Simulation summary

At the r²SCAN on r²SCAN+rVV10 geometries level, the adsorbed product of the step N-H* + HfCl4 → N-HfCl3* + HCl on Si(100)(2×1) with 0.5 ML NH2 and 0.5 ML H paired on each dimer, with NH2 confined to one side of the row (coverage 0.85 per nm²) (remark: the product may have lower forms) shows a shift of the vacuum level by the adsorbate (relative to the adsorbate-free surface) of 0.84 eV.

At the r²SCAN with HSE06 band edges level, interstitial Ar in wurtzite AlN in P63mc (with the pure elements as reservoirs) (remark: a lower state may be missing; not converged with the cell's size; not checked against measurements) shows a formation energy with Fermi level in mid gap of 10.53 eV and a most stable charge with Fermi level in mid gap of 0.00 e.

According to a mean-field microkinetic model on rev-vdW-DF2 (worse than guessing on published processes), thermal atomic layer deposition of RuSi from sequential pulses of [RuCl2(CO)3]2 and then SiH3CH3 on the Ru/Si-terminated (110) surface of CsCl-type RuSi (doses: 10 Pa for 2 s then 100 Pa for 10 s, with 5 s purges) (remark: this model missed its lab check; growth from the precursor alone may be false; the model has no sink for the precursor's carbon, so any that stays limits growth; saturation is unsure, as dense layers rebuild the surface; self-limited growth, off the film's composition, with solid C favoured; not yet steady) has a net Ru growth per cycle (100 °C) of 0.39 atoms/nm² and a net Si growth per cycle (100 °C) of 0.0097 atoms/nm².

According to r²SCAN+rVV10//rev-vdW-DF2, an adlayer of atomic N on Si-terminated Mo5Si3(110) (1.01 nm² cell) (remark: not checked against measurements; the surface itself rearranges) has a mean formation energy per adsorbate (14.9 per nm², against N2(g)) of -0.89 eV and a mean formation energy per adsorbate (17.9 per nm², against N2(g)) of -0.78 eV.